compound	space group	system	theory	result
KPt₂Se₃	R3̄m, #166	conduction electrons	HSE06 + SOC	highest power factor over relaxation time (300 K) 8.1 ×10¹⁰ W/(m K² s); highest power factor over relaxation time (600 K) 22 ×10¹⁰ W/(m K² s); highest power factor over relaxation time (900 K) 37 ×10¹⁰ W/(m K² s)
NaErS2	R-3m	holes	r²SCAN + SOC	highest power factor over relaxation time (with a coefficient of at least 100 microvolt per K, 300 K) 12 ×10¹⁰ W/(m K² s)